{"compound": "CuGeAsSe", "space_group": "R3m, rhombohedral", "system": "V_Se (q = 0)", "method": "DFT (r2SCAN)", "change in total cell magnetization due to one vacancy [Bohr magnetons]": 0.00}
{"compound": "NaCaPt2Ge", "space_group": "Cc", "system": "neutral Ca vacancy", "method": "DFT (r2SCAN)", "change in total cell magnetization due to one vacancy [Bohr magnetons]": 0.00}